Simulation summary

Q: What does r²SCAN give for Y3ZrO6 (space group R-3)?
A: The ΔE_f is -3.68 eV/atom.